With r2SCAN, we obtain for the (110) surface of ZrMnRh2 [Fm-3m] (4.4 Å film) (remark: doubtful: it includes the strain energy of another functional's geometry) a surface energy of 1.83 J/m².